Relaxed structures from a DFT study of interstitial H in Ge4Se3S (P-1)

They can include metastable forms and reference structures, such as a clean host or a free molecule. Learned potentials proposed many of the starting structures, and made any amorphous part.

A periodic cell (Ge32HS8Se24, charge +1), relaxed in r2SCAN+rVV10 with forces of up to 0.46 eV/Å left:
65
Lattice="-11.7588 0.0165 -0.0215 3.5389 -2.9523 -10.8487 -3.7098 -11.5476 0.0072" pbc="T T T"
Ge -11.769 -13.426 -9.563
Ge -5.88 -13.446 -9.556
Ge -1.011 -7.638 -9.552
Ge -3.442 -10.654 -9.466
Ge -9.311 -10.599 -9.456
Ge -6.963 -7.69 -9.509
Ge 1.337 -4.793 -9.453
Ge -4.521 -4.789 -9.425
Se -7.045 -5.152 -9.308
Se -8.376 -13.823 -9.243
Se -2.503 -13.818 -9.217
Se -5.969 -10.919 -9.233
Se -0.076 -10.918 -9.231
Se -9.437 -8.062 -9.243
Se -3.528 -8.077 -9.226
Se -1.175 -5.125 -9.214
S -8.867 -10.941 -7.075
S -2.997 -10.902 -7.09
S -9.937 -5.147 -7.105
Se -7.622 -2.249 -7.068
Se -6.565 -7.996 -7.01
Se -0.664 -8.005 -7.043
S -4.112 -5.112 -7.048
Se -1.754 -2.216 -7.046
Ge -7.533 -4.808 -6.862
Ge -0.605 -10.544 -6.751
Ge -8.821 -13.349 -6.734
Ge -2.947 -13.31 -6.727
Ge -6.486 -10.571 -6.738
Ge -9.907 -7.552 -6.742
Ge -1.702 -4.748 -6.723
Ge -4.093 -7.483 -6.604
H -8.731 -3.757 -4.936
Ge -3.138 -1.181 -4.17
Ge -12.751 -12.549 -4.128
Ge -10.238 -9.741 -4.147
Ge -4.351 -9.742 -4.13
Ge -7.894 -6.955 -4.14
Ge -2.017 -6.959 -4.116
Ge -5.456 -3.995 -4.111
Ge 0.256 -3.961 -4.103
Se -4.32 -12.289 -3.859
Se -11.273 -6.481 -3.857
Se -5.364 -6.542 -3.874
Se -10.213 -12.283 -3.837
S -7.853 -9.356 -3.809
S -1.969 -9.366 -3.785
S -3.077 -3.597 -3.809
S -9.113 -3.444 -3.692
Se -10.773 -9.358 -1.66
Se -9.469 -0.671 -1.653
Se -3.575 -0.703 -1.676
Se -4.881 -9.39 -1.647
Se -8.315 -6.572 -1.601
Se -2.463 -6.465 -1.633
Se -11.861 -3.562 -1.648
Se -5.868 -3.628 -1.584
Ge -13.289 -9.682 -1.423
Ge -7.409 -9.719 -1.425
Ge -4.947 -6.869 -1.351
Ge -2.631 -3.929 -1.411
Ge -0.218 -1.043 -1.356
Ge -10.838 -6.838 -1.346
Ge -6.063 -1.096 -1.337
Ge -8.165 -4.233 -0.654

A periodic cell (Ge32HS8Se24, charge -1), relaxed in r2SCAN+rVV10 with forces of up to 0.20 eV/Å left:
65
Lattice="-11.7588 0.0165 -0.0215 3.5389 -2.9523 -10.8487 -3.7098 -11.5476 0.0072" pbc="T T T"
Ge -11.803 -13.367 -9.553
Ge -1.063 -7.713 -9.569
Ge -5.894 -13.46 -9.491
Ge -6.975 -7.595 -9.518
Ge -4.444 -4.859 -9.483
Ge -3.445 -10.662 -9.438
Ge -9.294 -10.493 -9.371
Ge 1.417 -4.83 -9.398
Se -2.533 -13.808 -9.262
Se -3.565 -8.132 -9.299
Se -9.476 -7.932 -9.255
Se -1.122 -5.166 -9.344
Se -8.382 -13.879 -9.221
Se -5.97 -10.941 -9.21
Se -0.094 -10.853 -9.237
Se -6.981 -5.078 -9.213
S -3.845 -5.337 -7.15
S -2.999 -10.964 -7.067
S -8.905 -10.796 -7.065
S -10.095 -5.089 -7.085
Se -0.677 -7.978 -7.045
Se -6.486 -7.948 -7.038
Se -1.729 -2.301 -7.023
Se -7.761 -2.057 -7.029
H -5.712 -3.794 -6.855
Ge -3.917 -7.69 -6.804
Ge -9.92 -7.431 -6.754
Ge -1.477 -4.88 -6.843
Ge 0.777 -1.847 -6.76
Ge -6.583 -10.496 -6.728
Ge -0.615 -10.528 -6.746
Ge -7.263 -4.519 -6.718
Ge -5.244 -2.095 -6.738
Ge -10.259 -9.717 -4.18
Ge -4.376 -9.749 -4.159
Ge -7.928 -6.902 -4.209
Ge -2.045 -6.936 -4.166
Ge 0.432 -3.965 -4.157
Ge -3.142 -1.163 -4.192
Ge -9.036 -1.122 -4.157
Ge -5.446 -3.947 -4.059
Se -10.227 -12.256 -3.844
Se -4.338 -12.286 -3.837
S -7.872 -9.314 -3.832
S -1.99 -9.347 -3.8
Se -11.288 -6.492 -3.85
Se -5.4 -6.487 -3.85
S -3.067 -3.572 -3.774
S -8.956 -3.535 -3.812
Se -4.907 -9.357 -1.66
Se -10.782 -9.335 -1.665
Se -2.471 -6.465 -1.657
Se -8.362 -6.435 -1.679
Se -11.852 -3.567 -1.671
Se -9.454 -0.658 -1.656
Se -3.578 -0.654 -1.684
Se -6 -3.561 -1.611
Ge -7.434 -9.679 -1.454
Ge -13.299 -9.67 -1.438
Ge -8.527 -3.909 -1.437
Ge -2.602 -3.935 -1.402
Ge -10.851 -6.812 -1.335
Ge -4.972 -6.835 -1.35
Ge -0.193 -1.061 -1.327
Ge -6.069 -1.016 -1.343

A periodic cell (Ge32HS8Se24, charge +1), relaxed in r2SCAN+rVV10 with forces of up to 0.53 eV/Å left:
65
Lattice="-11.7588 0.0165 -0.0215 3.5389 -2.9523 -10.8487 -3.7098 -11.5476 0.0072" pbc="T T T"
Ge -4.922 -4.448 -10.366
Ge -6.98 -7.617 -9.55
Ge -11.818 -13.396 -9.537
Ge -5.933 -13.429 -9.544
Ge -9.337 -10.559 -9.458
Ge -3.479 -10.545 -9.467
Ge -1.088 -7.686 -9.497
Ge 1.339 -4.824 -9.449
Se -8.447 -13.717 -9.255
Se -7.161 -5.085 -9.283
Se -2.538 -13.824 -9.234
Se -5.988 -10.908 -9.214
Se -0.112 -10.899 -9.211
Se -9.469 -8.021 -9.208
Se -3.596 -8.012 -9.2
Se -1.201 -5.158 -9.202
H -4.058 -5.184 -8.225
S -8.899 -10.913 -7.067
S -3.024 -10.932 -7.084
S -9.967 -5.138 -7.069
Se -6.526 -7.971 -7.034
Se -0.668 -8.006 -6.988
Se -7.658 -2.188 -6.982
Se -1.756 -2.24 -7.029
S -3.959 -5.249 -6.894
Ge -2.97 -13.334 -6.758
Ge -8.828 -13.316 -6.697
Ge -6.519 -10.512 -6.724
Ge -0.646 -10.545 -6.735
Ge -3.992 -7.733 -6.685
Ge -9.902 -7.558 -6.706
Ge -1.521 -4.775 -6.711
Ge -7.581 -4.747 -6.737
Ge -8.882 -1.297 -4.503
Ge -11.323 -3.99 -4.173
Ge -4.4 -9.75 -4.092
Ge -10.265 -9.714 -4.142
Ge -2.05 -6.968 -4.116
Ge -7.934 -6.913 -4.142
Ge -5.469 -3.951 -4.083
Ge -3.135 -1.166 -4.15
Se -10.168 -12.289 -3.892
S -8.906 -3.636 -3.867
Se -4.333 -12.293 -3.803
S -7.887 -9.322 -3.794
Se -11.291 -6.521 -3.834
Se -5.422 -6.498 -3.817
S -3.083 -3.567 -3.778
S -2.011 -9.372 -3.746
Se -11.85 -3.595 -1.675
Se -9.532 -0.634 -1.714
Se -10.789 -9.361 -1.643
Se -4.925 -9.362 -1.61
Se -2.489 -6.468 -1.627
Se -8.37 -6.438 -1.624
Se -5.984 -3.579 -1.613
Se -3.615 -0.666 -1.638
Ge -8.502 -3.92 -1.481
Ge -7.453 -9.677 -1.41
Ge -13.317 -9.628 -1.394
Ge -2.61 -3.942 -1.409
Ge -6.088 -1.054 -1.398
Ge -10.868 -6.827 -1.317
Ge -4.991 -6.828 -1.31
Ge -0.265 -1.098 -1.303

A periodic cell (Ge32HS8Se24, charge +1), relaxed in r2SCAN+rVV10 with forces of up to 0.33 eV/Å left:
65
Lattice="-11.7588 0.0165 -0.0215 3.5389 -2.9523 -10.8487 -3.7098 -11.5476 0.0072" pbc="T T T"
H -11.183 -13.824 -10.242
Ge -5.881 -13.386 -9.573
Ge -6.934 -7.659 -9.557
Ge -1.085 -7.623 -9.554
Ge -3.459 -10.518 -9.452
Ge -4.478 -4.794 -9.455
Ge -9.251 -10.589 -9.427
Ge 1.424 -4.847 -9.416
Se -7.007 -5.12 -9.252
Se -8.362 -13.796 -9.247
Se -2.513 -13.821 -9.151
Se -5.973 -10.864 -9.236
Se -9.438 -8.063 -9.238
Se -3.581 -7.991 -9.233
Se -1.109 -5.104 -9.217
Ge -11.996 -13.191 -9.085
Se -0.073 -10.851 -9.136
S -8.829 -10.93 -7.054
S -9.889 -5.174 -7.071
S -4.045 -5.118 -7.075
S -3.048 -10.844 -7.037
Se -6.519 -7.96 -7.038
Se -0.657 -7.941 -7.024
Se -1.765 -2.178 -7.046
Se -7.54 -2.248 -6.924
Ge -7.502 -4.862 -6.767
Ge -8.671 -13.328 -6.74
Ge -6.446 -10.5 -6.724
Ge -9.877 -7.587 -6.729
Ge -4 -7.53 -6.718
Ge -1.669 -4.724 -6.717
Ge -0.689 -10.431 -6.569
Ge -3.024 -13.23 -6.541
Ge -2.018 -6.898 -4.151
Ge -11.282 -3.944 -4.156
Ge -10.221 -9.727 -4.144
Ge -4.361 -9.709 -4.148
Ge -7.905 -6.916 -4.149
Ge -5.435 -3.948 -4.127
Ge -3.128 -1.158 -4.143
Ge -8.988 -1.134 -4.102
Se -4.306 -12.268 -3.884
Se -11.254 -6.48 -3.869
Se -5.387 -6.492 -3.853
Se -10.181 -12.263 -3.824
S -7.839 -9.332 -3.818
S -1.959 -9.327 -3.842
S -3.047 -3.565 -3.806
S -8.908 -3.547 -3.791
Se -10.761 -9.332 -1.663
Se -8.335 -6.443 -1.65
Se -11.831 -3.566 -1.678
Se -4.862 -9.357 -1.647
Se -2.456 -6.453 -1.644
Se -5.94 -3.58 -1.634
Se -3.523 -0.672 -1.649
Se -9.429 -0.647 -1.638
Ge -13.278 -9.645 -1.487
Ge -7.381 -9.685 -1.447
Ge -10.836 -6.803 -1.363
Ge -4.956 -6.829 -1.358
Ge -8.463 -3.911 -1.416
Ge -2.593 -3.922 -1.436
Ge -0.177 -1.067 -1.381
Ge -6.017 -1.052 -1.328

A periodic cell (Ge32HS8Se24, charge -1), relaxed in r2SCAN+rVV10 with forces of up to 0.30 eV/Å left:
65
Lattice="-11.7588 0.0165 -0.0215 3.5389 -2.9523 -10.8487 -3.7098 -11.5476 0.0072" pbc="T T T"
Ge -11.7 -13.46 -9.543
Ge -5.828 -13.465 -9.523
Ge -6.964 -7.752 -9.537
Ge -1.066 -7.586 -9.481
Ge -4.504 -4.845 -9.486
Ge -9.331 -10.599 -9.405
Ge -3.467 -10.515 -9.419
Ge 1.344 -4.729 -9.417
Se -8.344 -13.841 -9.342
Se -5.982 -10.908 -9.284
Se -3.595 -7.97 -9.266
Se -7.025 -5.228 -9.299
Se -2.454 -13.753 -9.199
Se -0.081 -10.958 -9.173
Se -9.464 -8.069 -9.217
Se -1.182 -5.039 -9.233
S -8.835 -11.023 -7.067
S -9.918 -5.1 -7.092
S -4.115 -5.133 -7.095
Se -7.397 -2.385 -7.092
S -3.182 -10.74 -7.024
Se -6.522 -8.04 -7.035
Se -0.675 -7.878 -7.027
Se -1.834 -2.167 -7.042
H -1.209 -12.396 -6.907
Ge -6.457 -10.599 -6.783
Ge -4.007 -7.558 -6.762
Ge -7.488 -4.861 -6.813
Ge -4.879 -1.923 -6.838
Ge -2.73 -13.124 -6.705
Ge -0.765 -10.735 -6.694
Ge -9.97 -7.509 -6.732
Ge -1.73 -4.673 -6.738
Ge -10.249 -9.742 -4.189
Ge -7.923 -6.942 -4.187
Ge -2.054 -6.917 -4.18
Ge -5.449 -3.963 -4.162
Ge 0.432 -3.933 -4.17
Ge -3.126 -1.161 -4.18
Ge -4.398 -9.716 -4.139
Ge -8.988 -1.154 -4.114
Se -11.293 -6.463 -3.876
Se -10.195 -12.28 -3.827
Se -4.332 -12.26 -3.839
S -7.866 -9.351 -3.812
S -2.007 -9.329 -3.809
Se -5.409 -6.505 -3.842
S -8.932 -3.557 -3.806
S -3.065 -3.572 -3.805
Se -10.792 -9.329 -1.699
Se -8.366 -6.457 -1.671
Se -11.863 -3.557 -1.687
Se -5.967 -3.589 -1.666
Se -3.55 -0.683 -1.662
Se -9.458 -0.648 -1.654
Se -4.897 -9.348 -1.639
Se -2.48 -6.449 -1.649
Ge -13.308 -9.653 -1.456
Ge -7.417 -9.7 -1.428
Ge -10.869 -6.811 -1.368
Ge -8.487 -3.933 -1.436
Ge -2.616 -3.919 -1.421
Ge -4.976 -6.821 -1.325
Ge -6.039 -1.063 -1.324
Ge -0.2 -1.044 -1.339

A periodic cell (Ge32HS8Se24, charge -1), relaxed in r2SCAN+rVV10 with forces of up to 0.25 eV/Å left:
65
Lattice="-11.7588 0.0165 -0.0215 3.5389 -2.9523 -10.8487 -3.7098 -11.5476 0.0072" pbc="T T T"
Ge -11.671 -13.551 -9.451
Ge -5.891 -13.329 -9.498
Ge -3.218 -10.35 -9.476
Ge -1.236 -7.878 -9.537
Ge -6.966 -7.71 -9.488
H -1.714 -9.544 -9.365
Ge -4.523 -4.77 -9.413
Ge 1.264 -4.776 -9.429
Ge -9.094 -10.685 -9.341
Se -3.767 -7.858 -9.258
Se -8.394 -13.77 -9.187
Se -2.459 -13.788 -9.195
Se 0.161 -11.097 -9.16
Se -6.02 -10.838 -9.176
Se -9.457 -8.116 -9.238
Se -7.048 -5.17 -9.224
Se -1.211 -5.05 -9.183
S -2.901 -10.874 -7.095
S -9.967 -5.178 -7.087
S -8.834 -10.949 -6.956
Se -0.663 -8.051 -7.041
Se -6.57 -7.978 -6.97
S -4.11 -5.069 -7.035
Se -7.594 -2.302 -6.957
Se -1.74 -2.117 -6.995
Ge -9.915 -7.589 -6.779
Ge -1.692 -4.683 -6.753
Ge -2.922 -13.27 -6.729
Ge -12.277 -10.564 -6.746
Ge -6.434 -10.546 -6.713
Ge -4.053 -7.498 -6.74
Ge -7.576 -4.843 -6.737
Ge -5.072 -1.829 -6.677
Ge -7.939 -6.925 -4.151
Ge -10.232 -9.732 -4.138
Ge -4.359 -9.735 -4.121
Ge -2.039 -6.926 -4.141
Ge 0.415 -3.962 -4.128
Ge -5.462 -3.93 -4.117
Ge -9.004 -1.139 -4.147
Ge -3.129 -1.137 -4.126
Se -5.417 -6.485 -3.852
Se -10.198 -12.268 -3.795
Se -4.319 -12.271 -3.807
S -7.856 -9.329 -3.766
S -1.969 -9.339 -3.771
Se -11.289 -6.488 -3.836
S -8.962 -3.55 -3.79
S -3.083 -3.546 -3.767
Se -11.878 -3.565 -1.654
Se -10.769 -9.345 -1.64
Se -4.879 -9.343 -1.63
Se -2.474 -6.455 -1.635
Se -8.364 -6.44 -1.64
Se -5.994 -3.569 -1.627
Se -9.441 -0.664 -1.636
Se -3.552 -0.666 -1.613
Ge -13.291 -9.678 -1.418
Ge -7.406 -9.672 -1.377
Ge -4.964 -6.822 -1.369
Ge -8.515 -3.909 -1.409
Ge -2.636 -3.923 -1.382
Ge -10.857 -6.82 -1.316
Ge -0.181 -1.057 -1.296
Ge -6.05 -1.047 -1.278

A periodic cell (Ge32HS8Se24, charge +1), relaxed in r2SCAN+rVV10 with forces of up to 0.47 eV/Å left:
65
Lattice="-11.7588 0.0165 -0.0215 3.5389 -2.9523 -10.8487 -3.7098 -11.5476 0.0072" pbc="T T T"
Ge -3.777 -10.302 -10.236
Ge -11.724 -13.479 -9.525
Ge -5.877 -13.437 -9.538
Ge -9.322 -10.598 -9.47
Ge -6.993 -7.662 -9.522
Ge -1.103 -7.699 -9.531
Ge -4.53 -4.819 -9.45
Ge 1.347 -4.844 -9.461
Se -6.07 -10.904 -9.293
Se -3.622 -7.973 -9.266
Se -8.365 -13.832 -9.204
Se -2.476 -13.849 -9.225
Se -0.093 -10.963 -9.227
Se -9.48 -8.063 -9.244
Se -1.169 -5.175 -9.221
Se -7.058 -5.139 -9.231
S -2.827 -11.088 -7.118
S -8.862 -10.93 -7.072
S -9.974 -5.161 -7.095
S -4.088 -5.183 -7.065
Se -0.673 -8.053 -7.018
Se -6.574 -7.997 -7
Se -1.72 -2.257 -7.039
Se -7.62 -2.238 -7.02
Ge -12.191 -10.575 -6.768
Ge -6.474 -10.544 -6.768
Ge -9.926 -7.571 -6.761
Ge -8.802 -13.346 -6.712
Ge -4.045 -7.588 -6.731
Ge -7.59 -4.785 -6.749
Ge -1.704 -4.798 -6.731
Ge 0.823 -1.999 -6.748
H -3.106 -10.905 -5.824
Ge -7.849 -7.046 -4.278
Ge -10.244 -9.783 -4.155
Ge -2.041 -6.966 -4.133
Ge -11.343 -3.978 -4.123
Ge -5.461 -3.958 -4.141
Ge -8.989 -1.218 -4.143
Ge -3.125 -1.175 -4.142
Ge -4.434 -9.715 -4.013
Se -5.379 -6.532 -3.865
Se -10.186 -12.315 -3.826
Se -4.329 -12.276 -3.798
S -7.834 -9.412 -3.826
S -2.024 -9.371 -3.769
Se -11.28 -6.519 -3.83
S -8.946 -3.628 -3.78
S -3.079 -3.584 -3.801
Se -10.777 -9.402 -1.662
Se -9.442 -0.703 -1.656
Se -4.907 -9.372 -1.563
Se -8.418 -6.454 -1.648
Se -2.513 -6.46 -1.629
Se -11.865 -3.608 -1.639
Se -5.972 -3.61 -1.642
Se -3.573 -0.703 -1.63
Ge -13.29 -9.727 -1.423
Ge -7.431 -9.737 -1.446
Ge -4.989 -6.833 -1.365
Ge -8.498 -3.878 -1.404
Ge -2.632 -3.923 -1.419
Ge -10.937 -6.889 -1.321
Ge -6.067 -1.082 -1.313
Ge -0.175 -1.1 -1.305

A periodic cell (Ge32HS8Se24, charge +1), relaxed in r2SCAN+rVV10 with forces of up to 0.48 eV/Å left:
65
Lattice="-11.7588 0.0165 -0.0215 3.5389 -2.9523 -10.8487 -3.7098 -11.5476 0.0072" pbc="T T T"
Ge -5.797 -13.374 -9.588
Ge -6.948 -7.63 -9.597
Ge -1.08 -7.632 -9.584
Ge -11.74 -13.427 -9.538
Ge -9.302 -10.529 -9.463
Ge -3.444 -10.532 -9.482
Ge -4.514 -4.839 -9.503
Ge 1.378 -4.805 -9.472
Se -8.311 -13.813 -9.256
Se -2.455 -13.816 -9.25
Se -0.067 -10.904 -9.318
Se -9.445 -8.015 -9.287
Se -3.574 -8.009 -9.257
Se -7.039 -5.103 -9.265
Se -1.146 -5.108 -9.271
Se -5.957 -10.859 -9.245
S -2.953 -10.901 -7.114
S -8.895 -10.848 -7.083
Se -0.639 -8.002 -7.08
Se -6.537 -7.949 -7.079
S -9.937 -5.132 -7.112
S -4.064 -5.091 -7.128
Se -1.733 -2.191 -7.085
Se -7.636 -2.184 -7.046
Ge -0.548 -10.559 -6.87
Ge -6.486 -10.48 -6.753
Ge -9.887 -7.54 -6.776
Ge -4.022 -7.499 -6.766
Ge -7.558 -4.757 -6.766
Ge -1.671 -4.73 -6.789
Ge -2.927 -13.304 -6.748
Ge -8.874 -13.217 -6.629
H -1.766 -9.512 -4.96
Ge -7.92 -6.917 -4.199
Ge -2.06 -6.757 -4.159
Ge -5.424 -3.932 -4.167
Ge 0.45 -3.947 -4.168
Ge -8.963 -1.14 -4.181
Ge -3.091 -1.148 -4.152
Ge -10.241 -9.733 -4.141
Ge -4.527 -9.699 -4.137
Se -10.144 -12.279 -3.904
Se -4.295 -12.234 -3.865
Se -11.282 -6.474 -3.88
Se -5.392 -6.48 -3.898
S -8.925 -3.542 -3.85
S -7.861 -9.335 -3.84
S -3.041 -3.556 -3.826
S -2.134 -9.2 -3.712
Se -4.884 -9.322 -1.66
Se -8.354 -6.438 -1.705
Se -2.484 -6.429 -1.673
Se -11.837 -3.551 -1.7
Se -5.948 -3.585 -1.683
Se -3.535 -0.657 -1.669
Se -10.654 -9.363 -1.614
Se -9.386 -0.762 -1.642
Ge -8.475 -3.906 -1.464
Ge -7.413 -9.668 -1.44
Ge -10.845 -6.827 -1.371
Ge -4.99 -6.787 -1.388
Ge -2.594 -3.893 -1.443
Ge -6.018 -1.065 -1.384
Ge -0.148 -1.047 -1.359
Ge -12.949 -9.972 -0.687

A periodic cell (Ge32HS8Se24, charge -1), relaxed in r2SCAN+rVV10 with forces of up to 0.27 eV/Å left:
65
Lattice="-11.7588 0.0165 -0.0215 3.5389 -2.9523 -10.8487 -3.7098 -11.5476 0.0072" pbc="T T T"
Ge -11.913 -13.672 -9.584
Ge -5.884 -13.53 -9.518
Ge -9.407 -10.579 -9.472
Ge -6.878 -7.826 -9.484
Ge -1.102 -7.593 -9.525
Ge 1.576 -4.616 -9.507
Ge -3.45 -10.579 -9.443
Ge -4.305 -4.958 -9.374
H -8.685 -3.807 -9.419
Se -8.374 -13.931 -9.268
Se -2.685 -13.671 -9.281
Se -5.971 -10.989 -9.255
Se -9.424 -8.042 -9.252
Se -0.128 -10.869 -9.211
Se -3.605 -8.032 -9.216
Se -6.809 -5.354 -9.215
Se -1.233 -5.105 -9.203
S -9.865 -5.126 -7.152
S -8.882 -11.003 -7.113
S -3.031 -10.884 -7.067
Se -7.629 -2.305 -7.095
Se -6.519 -8.115 -6.98
Se -0.662 -7.935 -7.02
S -4.049 -5.212 -6.987
Se -1.781 -2.237 -7.002
Ge -2.971 -13.31 -6.764
Ge -6.493 -10.658 -6.768
Ge -0.612 -10.501 -6.783
Ge -9.894 -7.524 -6.789
Ge -7.482 -4.834 -6.781
Ge -5.121 -1.868 -6.816
Ge -3.999 -7.641 -6.696
Ge -1.648 -4.806 -6.741
Ge -10.254 -9.76 -4.179
Ge -7.919 -6.948 -4.175
Ge -5.434 -3.999 -4.171
Ge -9.003 -1.169 -4.193
Ge -3.135 -1.192 -4.194
Ge -4.378 -9.74 -4.142
Ge -2.052 -6.939 -4.141
Ge 0.431 -3.988 -4.145
Se -10.203 -12.301 -3.863
Se -4.326 -12.297 -3.88
Se -11.287 -6.51 -3.863
S -7.877 -9.359 -3.816
S -2.003 -9.352 -3.792
Se -5.403 -6.536 -3.83
S -8.937 -3.58 -3.823
S -3.058 -3.595 -3.798
Se -10.795 -9.367 -1.686
Se -4.91 -9.373 -1.654
Se -8.366 -6.472 -1.666
Se -11.846 -3.587 -1.677
Se -5.972 -3.606 -1.674
Se -9.437 -0.694 -1.691
Se -3.562 -0.704 -1.68
Se -2.475 -6.47 -1.631
Ge -13.309 -9.709 -1.428
Ge -7.429 -9.723 -1.434
Ge -8.492 -3.938 -1.45
Ge -2.617 -3.928 -1.405
Ge -6.051 -1.082 -1.353
Ge -0.167 -1.082 -1.4
Ge -10.864 -6.843 -1.348
Ge -4.974 -6.849 -1.301

A periodic cell (Ge72HS18Se54, charge +1), relaxed in r2SCAN+rVV10:
145
Lattice="7.2487 8.5952 -10.8559 7.1351 8.7137 10.8612 10.3895 -8.62 10.8881" pbc="T T T"
S 5.538 6.363 -7.02
Se 7.893 9.279 -6.869
Ge 7.924 6.652 -6.725
Ge 7.563 4.63 -4.089
Ge 13.438 4.623 -4.082
Ge 10.028 7.596 -4.088
Ge 12.356 10.396 -4.084
Se 10.089 5.044 -3.814
S 12.414 7.973 -3.766
Se 4.706 2.182 -1.618
Se 10.587 2.169 -1.594
Se 7.123 5.082 -1.603
Se 13.005 5.071 -1.588
Se 9.503 7.946 -1.601
Se 11.918 10.852 -1.6
Ge 2.181 1.869 -1.451
Ge 8.059 1.848 -1.402
Ge 13.938 1.844 -1.399
Ge 6.977 7.625 -1.393
Ge 12.853 7.616 -1.394
Ge 11.767 13.394 -1.411
Ge 4.615 4.715 -1.332
Ge 10.494 4.702 -1.31
Ge 9.409 10.481 -1.314
H 0.716 0.645 0.66
Ge 6.066 1.063 1.36
Ge 11.906 1.081 1.38
Ge 10.847 6.839 1.375
Ge 16.702 6.854 1.385
Ge 15.651 12.593 1.364
Ge 8.498 3.927 1.461
Ge 14.343 3.942 1.477
Ge 13.282 9.685 1.457
Se 3.557 0.682 1.641
Se 9.416 0.692 1.672
Se 15.272 0.66 1.729
Se 5.968 3.597 1.66
Se 11.824 3.609 1.681
Se 17.739 3.624 1.74
Se 8.339 6.467 1.653
Se 14.2 6.479 1.676
Se 10.759 9.371 1.662
Se 16.638 9.37 1.686
Se 13.137 12.232 1.651
Se 15.572 15.128 1.654
Ge 17.564 1.26 1.84
S 4.149 -2.214 3.831
S 10.035 -2.215 3.84
S 3.09 3.547 3.841
S 8.918 3.573 3.837
S 7.845 9.342 3.824
S 13.713 9.348 3.836
Se 6.46 0.723 3.872
Se 12.309 0.725 3.896
S 14.759 3.602 3.874
Se 5.384 6.502 3.873
Se 11.248 6.505 3.886
Se 17.126 6.517 3.897
Se 10.178 12.268 3.877
Se 16.055 12.267 3.873
Ge 3.233 1.136 4.13
Ge 7.912 6.92 4.149
Ge 6.535 -1.832 4.164
Ge 12.411 -1.838 4.178
Ge 8.982 1.153 4.172
Ge 5.48 3.957 4.159
Ge 11.302 3.958 4.179
Ge 13.768 6.926 4.177
Ge 19.673 6.894 4.178
Ge 10.228 9.713 4.157
Ge 16.094 9.716 4.182
Ge 12.705 12.641 4.153
Ge 18.588 12.67 4.165
Ge 14.776 1.191 4.304
Ge 17.124 4.009 4.292
Ge 12.068 -3.971 6.784
Ge 8.658 -1.005 6.772
Ge 14.541 -1.01 6.795
Ge 10.971 1.791 6.779
Ge 16.848 1.807 6.847
Ge 7.576 4.77 6.751
Ge 13.443 4.779 6.772
Ge 19.33 4.759 6.798
Ge 9.905 7.574 6.755
Ge 15.783 7.578 6.78
Ge 21.651 7.561 6.791
Ge 12.374 10.545 6.755
Ge 18.251 10.535 6.775
Se 8.717 -3.56 7.042
Se 7.629 2.216 7.038
Se 13.502 2.219 7.048
Se 12.43 7.992 7.038
Se 14.598 -3.56 7.057
S 11.044 -0.631 7.103
S 16.922 -0.622 7.127
Se 19.381 2.207 7.074
S 9.962 5.146 7.084
S 15.837 5.146 7.099
S 21.714 5.132 7.111
Se 18.31 7.982 7.054
S 14.761 10.922 7.087
S 20.638 10.91 7.098
Se 7.043 5.119 9.24
Se 9.461 8.03 9.243
Se 9.218 -6.435 9.278
Se 11.63 -3.531 9.278
Se 8.132 -0.657 9.264
Se 14.004 -0.663 9.277
Se 10.551 2.246 9.268
Se 16.42 2.247 9.317
Se 12.925 5.113 9.262
Se 18.8 5.11 9.281
Se 15.346 8.018 9.271
Se 21.226 8.013 9.284
Ge 9.116 -3.9 9.537
Ge 11.477 -0.987 9.475
Ge 8.04 1.877 9.543
Ge 10.396 4.791 9.453
Ge 16.273 4.797 9.478
Ge 6.941 7.65 9.489
Ge 12.834 7.649 9.541
Ge 13.907 1.867 9.559
Ge 18.715 7.645 9.557
Ge 15.375 -1.783 12.257
Ge 11.922 1.078 12.333
Ge 17.804 1.079 12.34
Ge 14.291 3.993 12.258
Ge 20.166 3.982 12.261
Ge 10.859 6.845 12.324
Ge 16.725 6.859 12.331
Ge 13.089 -4.719 12.361
Ge 22.636 6.773 12.362
Se 12.862 -2.187 12.542
Se 15.274 0.75 12.542
Se 11.776 3.62 12.529
Se 17.655 3.626 12.537
Se 14.202 6.53 12.536
Se 20.107 6.524 12.551
S 12.363 0.714 14.702
Se 14.694 3.654 14.756
Ge 14.753 1.099 15.031
Ge 17.225 4.07 15.027
Ge 16.872 1.94 17.644
Se 16.931 -0.621 17.892
S 19.266 2.314 17.945
